AlN, mercury on the aluminum site, charge +1, spin 1, about Cs symmetry, nucleus: Al with 4 N at 1.87 to 1.89 Å, 1.89 Å from the atom with the most spin, mean of 2 alike by r2SCAN on HSE06 geometries (remark: the sign means little, as η is near 1) => ²⁷Al nuclear quadrupole coupling constant (NQCC) 3.27 MHz
alpha-Al2O3 in R-3c, Ga on Al's site next to a vacancy of O, charge -1, spin 1/2, about C1 symmetry, nucleus: Al with 5 O at 1.79 to 2.09 Å, 2.51 Å from the atom with the most spin by DD-PBE0 on HSE06 geometries (remark: the sign means little, as η is near 1) => ²⁷Al nuclear quadrupole coupling constant (NQCC) -5.58 MHz